First-principles data

- Hf$_3$TiC$_4$ in Cmce, no. 64: PET-OMat-S (machine-learned potential) bulk modulus 214 GPa
- Ni$_3$Ag$_6$Sb$_2$ in C2/m, no. 12: PET-OMat-S (machine-learned potential) bulk modulus 95 GPa
- K$_2$PdS$_2$ in Pbam, no. 55: PET-OMAD-S (machine-learned potential) bulk modulus 34 GPa
- Ti$_4$N$_3$ in I4/mmm, no. 139: PET-OMAD-S (machine-learned potential) bulk modulus 215 GPa
- Hf$_3$C in P6$_3$22, no. 182: SevenNet-l3i5 (machine-learned potential) bulk modulus 107 GPa
- Ca$_2$Pd$_4$Ga$_3$Si in P$\bar{4}$m2, no. 115: MACE-MPA-0 (machine-learned potential) (remark: doubtful: it relaxed to a cell whose proportions differ from the given one's by over 8%) bulk modulus 76 GPa
- Mg2LaPt in Cmcm: DFT (r2SCAN) bulk modulus 64 GPa
- GaSi$_3$C$_3$N in Pm, no. 6: DFT (r2SCAN) bulk modulus 221 GPa
- Mg$_2$AlGa$_3$Te$_8$ in C2, no. 5: MACE-MPA-0+D3(BJ) (machine-learned potential) bulk modulus 35 GPa
- Y3PtPd2In3 in P-62m: DFT-PBEsol bulk modulus 97 GPa
- CaPd4In2 in P42/mnm: PET-OMAD-S (machine-learned potential) bulk modulus 109 GPa
- Na$_2$AgI$_2$Cl in Immm, no. 71: MACE-MPA-0 (machine-learned potential) bulk modulus 19 GPa
- Bi$_2$Sb$_4$O$_8$BrCl in I4/mmm, no. 139: DFT-PBEsol bulk modulus 77 GPa
- Tl$_2$PdClBr$_3$ in Amm2, no. 38: DFT-PBEsol bulk modulus 16 GPa
- Ga$_2$GeSe in I$\bar{4}$2d, no. 122: DFT-PBEsol bulk modulus 59 GPa
- Mg3La4Ge in P4/mmm: PET-MAD-S 1.6 (machine-learned potential) bulk modulus 41 GPa